First-principles data

| Crystal | System | Method | Remark | Result |
|---|---|---|---|---|
| CH3C(O)O* + O* → CH2C(O)O* + OH* step on the (111) surface of Ir | - | optB88-vdW//rev-vdW-DF2 | the same calculation in rev-vdW-DF2 missed its lab check | activation energy relative to the separately adsorbed reactants 1.76 eV |
| a Si dangling bond (backed by three Si) near the interface of SiO2 on Si0.75Ge0.25(001) strained to Si | 0.8 Å into the Si0.75Ge0.25 from interface 2, total charge 0, reaction: Si-H → bare Si + H in a nearby bond | r2SCAN | one path at one site in one model; the products have a lower arrangement; only H's modes are counted; the same calculation in HSE06 missed its lab check | change in forward barrier height due to zero-point energy, for hydrogen -0.068 eV; ZPE correction to the forward barrier (D) -0.048 eV; ΔE_ZPE,rev (H) -0.055 eV; zero-point energy correction to the reverse barrier for deuterium -0.039 eV; zero-point energy correction to the reaction energy, with hydrogen -0.013 eV; zero-point energy correction to the reaction energy, with deuterium -0.009 eV |